DFT results

We ran r2SCAN molecular dynamics on one impact of a neutral 5 eV Cl atom on bare monoclinic HfO2(-111) (incident along the normal, on a line that passes 0.80 Å from O 1.2 Å below the top and 1.59 Å from Hf 1.2 Å below the top, slab at 0 K, depths below the host's highest atom, negative above it) (remark: the total energy wasn't well conserved; one trajectory, not a mean) and found that its gain in potential energy (at 1.3 fs) is -0.16 eV, its gain in potential energy (at 13.1 fs) is -0.36 eV, its gain in potential energy (at 24.7 fs) is -0.64 eV, its gain in potential energy (at 36.2 fs) is -0.33 eV, its gain in potential energy (at 52.1 fs) is 2.24 eV and its gain in potential energy (at 59.9 fs) is 2.97 eV.